First-principles data

formula; space group; functional; volume [Å³/atom]
BiMgNaS3; P21/m; r2SCAN meta-GGA; 21.6